Computed values

r2SCAN with a full core hole run on amorphous In-Zn oxide (In:Zn = 1:2), O atom (neighbours Zn at 1.96 Å (which has 4 O), Zn at 2.09 Å (4 O), Zn at 2.10 Å (4 O), In at 2.21 Å (5 O); 3.03 Å from the defect) at an O vacancy (charge +2; the missing O was bonded to 4 Zn; nearest metals Zn at 2.0 Å, Zn at 2.4 Å, Zn at 2.8 Å, Zn at 2.8 Å and Zn at 3.1 Å), 1 eV broadening, energy scale calibrated to ZnO's measured peak (remark: not checked against measurements; a learned potential made the glass; includes a lasting rearrangement of the glass) finished: cross section at the 1st of 4 maxima in the O K-edge NEXAFS spectrum = 1.10 Mb, oxygen K-edge photoabsorption cross section at peak 2 of 4 = 0.78 Mb, σ_peak (O K-edge XAS, peak 3 of 4) = 0.43 Mb, O K-edge XAS intensity at the top of peak 4 of 4 (as a cross section) = 0.43 Mb
r2SCAN run on Ga-Zn-O in the amorphous phase (Ga:Zn at. ratio 1:5), Ga atom (bonded to 4 O; 3.03 Å from the defect) at interstitial H (charge -1; as a hydroxyl; nearest metals Zn at 2.5 Å, Zn at 2.5 Å, Zn at 2.6 Å, Zn at 2.6 Å and Zn at 2.9 Å) (remark: such values missed their lab check; a learned potential made the glass; it may ionize in a larger cell; metals trap two of the electrons, and in HSE06 such forms are almost never as stable as charge +1; includes a lasting rearrangement of the glass) finished: ⁷¹Ga QCC (C_Q) = -16.1 MHz, EFG asymmetry parameter η = 0.62
optB88-vdW//rev-vdW-DF2 run on hydrogen transfer to the surface (SiH₄* → SiH₃* + H*) on Si-terminated NbSi₂(101̄2) with an initial Si adatom density of 13.7 nm⁻², 1.53 nm² surface supercell (remark: not checked against measurements; the layer has a lower arrangement that the search missed) finished: reaction energy with each species adsorbed separately = -0.88 eV
RPBE//rev-vdW-DF2 run on reaction Al(C2H5)(Cp)* → Al(C2H5)* + (Cp)* on Al-terminated D023-ZrAl3(110) (remark: no saddle, as the path falls straight to the products; the top lies below the separated reactants or products) finished: energy of the highest point on the proposed path relative to the adsorbed reactant = -0.09 eV